{"formula": "rhombohedral AgBiSe2", "sg": "R-3m", "xc": "HSE06@PBE", "calculated Eg^dir [eV]": 1.283}
{"formula": "NaTaO3", "sg": "Pnma", "case": "at 8 GPa", "xc": "DFT-LDA", "calculated Eg^dir [eV]": 3.124, "experimental value": "NaTaO3 (perovskite, Pnma) at ambient pressure: band gap 4.0 eV (approximate)"}
{"formula": "Sr4GeBr4", "sg": "P-43m", "xc": "PBE0", "calculated Eg^dir [eV]": 1.275}
{"formula": "Ga5AlSb6", "sg": "P3m1", "xc": "HSE06 hybrid DFT", "calculated Eg^dir [eV]": 0.929}